{"compound": "EuF3", "space_group": "Pnma", "method": "r²SCAN+D4", "Eu spin moment [Bohr magnetons]": 5.90}